Simulation summary

compound; case; theory; remark; result
dissociation of adsorbed CH3CH2OH into adsorbed CH3CH2O and H on the Rh(111) surface precovered with 1.9 MeCp ligands per nm²; 1.57 nm² cell; harmonic transition-state theory on rev-vdW-DF2; this method missed its lab check on clean surfaces' barriers; "base-10 logarithm of the forward reaction rate constant in s⁻¹ at 200 °C 8.0; base-10 logarithm of the forward reaction rate constant in s⁻¹ at 300 °C 8.8; base-10 logarithm of the forward reaction rate constant in s⁻¹ at 400 °C 9.3; base-10 logarithm of the per-site reverse rate constant in s⁻¹ at 300 °C and unit coverages 7.1"
reaction MoH2* + H* → MoH* + H2* on Mo/Si-terminated tetragonal MoSi2(110); -; harmonic transition-state theory on rev-vdW-DF2; "this method missed its lab check on barriers; the saddle has no imaginary mode on a rigid slab"; "base-10 logarithm of the per-site forward rate constant in s⁻¹ at 200 °C and unit coverages 5.7; base-10 logarithm of the per-site forward rate constant in s⁻¹ at 300 °C and unit coverages 6.8; base-10 logarithm of the per-site forward rate constant in s⁻¹ at 400 °C and unit coverages 7.7; base-10 logarithm of the per-site reverse rate constant in s⁻¹ at 300 °C and unit coverages 12.6"
the reaction Al(CH3)2Cl* → Al(CH3)2* + Cl* on Al-terminated RuAl(100) precovered with 1.9 PF3 per nm²; 1.07 nm² cell; harmonic transition-state theory on RPBE//rev-vdW-DF2; "an adsorbed state may be short-lived; may be too fast, as any rise to the separated fragments isn't counted"; "base-10 logarithm of the forward reaction rate constant in s⁻¹ at 200 °C 8.8; base-10 logarithm of the forward reaction rate constant in s⁻¹ at 300 °C 9.5; base-10 logarithm of the forward reaction rate constant in s⁻¹ at 400 °C 10.1"
Si3H8* dissociation into SiH3SiH2SiH2* and H* on Si-terminated NbSi2(10-12) with 5.2 preadsorbed I atoms per nm²; 1.53 nm² cell; harmonic transition-state theory on r²SCAN+rVV10//rev-vdW-DF2; "the same calculation in rev-vdW-DF2 missed its lab check on clean surfaces' barriers; an adsorbed state may be short-lived; the surface itself rearranges; the layer rearranges into a higher form than its reference, and a lower one may exist; no saddle, as the path falls straight to the products"; "base-10 logarithm of the forward reaction rate constant in s⁻¹ at 200 °C 11.1; base-10 logarithm of the forward reaction rate constant in s⁻¹ at 300 °C 11.1; base-10 logarithm of the forward reaction rate constant in s⁻¹ at 400 °C 11.1"